Simulation summary

| compound | space group | system | method | remark | electron effective mass m* [m₀] |
|---|---|---|---|---|---|
| BiAsSe3 | R3m | - | r2SCAN+rVV10 | - | 0.21 |
| NaRa2O6Br | Fm-3m | - | TM | - | 0.41 |
| ordered Sn0.75Si0.25O2 | R-3 | - | HSE | - | 0.23 |
| ZnAl2SnN4 | I-4 | - | r²SCAN | - | 0.23 |
| BeZnSi2P4 | I-4 | - | TASK | doubtful | 0.32 |
| CdMg2ZnSeTe3 | Amm2 | - | vdW-DF3-opt1 | - | 0.13 |
| Mg2CdP2 | P3m1 | - | GGA-PBEsol | - | 0.24 |
| Ga2Al5InN8 | Pm | - | r²SCAN | - | 0.26 |
| Mg2SeBr2 | P-3m1 | - | r2SCAN+D4 | - | 0.42 |
| Zr2GeSnO8 | I-4 | - | N12 | doubtful | 0.76 |
| LiCaBN2 | I-4m2 | - | HSE | - | 0.54 |
| Mg2CuInS4 | I-42m | - | r²SCAN | - | 0.23 |
| BaAsO3 | R3m | - | LDA | - | 0.48 |
| BaLaCuS2Se | Cmcm | - | r²SCAN | - | 0.71 |
| lanthanum dititanate (La2Ti2O7) | C2/m | - | r2SCAN+D3(BJ)-ATM | doubtful | 2.33 |
| MgCdSi2P4 | I-4 | - | GLLB-SC | - | 0.41 |
| K2MoOBr5 | I4mm | - | r²SCAN | doubtful | 1.64 |
| ordered BeSe0.5S0.5 | Imma | - | SCAN+rVV10 | - | 0.48 |
| SrCa2O3 | P-3m1 | - | SOGGA11 | - | 0.58 |
| In2GeS | I-42d | - | HSE | - | 0.05 |
| NaLiBF5 | C2/c | - | r²SCAN | - | 0.66 |
| Rb2K2Sr3CaSb4 | Fmm2 | - | SG4 | - | 0.21 |
| K2Mg2AsP | P21/m | 2 + 2 superlattice | GGA-PBEsol | - | 0.17 |
| NaLi3Zr2Se6 | C2 | - | r²SCAN | - | 0.59 |
| Zn2PCl2 | C2/m | - | WC | - | 0.35 |
| Ba2YAuO6 | Fm-3m | - | r²SCAN | doubtful | 0.50 |
| ordered AlAs0.8Sb0.2 | Imm2 | - | GGA-PBEsol | - | 0.32 |
| LuBr2Cl | P1 | - | GAM | doubtful | 1.46 |
| MgNaAgSnS4 | I-4 | - | r2SCAN+D3(BJ) | - | 0.26 |
| ordered CdSe0.2Te0.8 | R3m | - | r²SCAN | - | 0.10 |
| Pd2GeO6 | C2/m | - | r2SCAN+rVV10 | - | 0.97 |
| TiAs2O6ClF | P3 | - | r2SCAN+rVV10 | doubtful | 2.25 |